Computed values

r2SCAN+rVV10 run on tetragonal BiAg2GeTe4 (space group I-42m, no. 121) finished: volume = 33.3 Å³/atom
r2SCAN+rVV10 run on orthorhombic PaAgCsS3 (space group Cmcm, no. 63) finished: formation energy = -1.49 eV/atom
DFT (r2SCAN) run on CaPd2Ga3 (space group P6/mmm) finished: states at the Fermi level = 0.47 per eV per atom
r2SCAN+rVV10 run on triclinic C13H17BrCl2N2OPtS (space group P-1, no. 2) finished: electron effective mass = 9.00 m_e
r2SCAN + spin-orbit coupling run on monoclinic C13H16N2O2 (space group Cc, no. 9) finished: valence spin splitting = 0.00 meV, conduction spin splitting = 0.00 meV
r2SCAN+rVV10 run on tetragonal GaIn4AgSe8 (space group P-42m, no. 111) finished: hole mass (in the ab plane) = 0.88 m_e, hole mass (along c) = 37 m_e
DFT (r2SCAN) run on NiCu5Au4 (space group P4/mmm) finished: formation energy = -0.01 eV/atom
hybrid DFT (HSE06) run on monoclinic Ca2Br3Cl (space group C2/m, no. 12) finished: theoretical band gap = 5.88 eV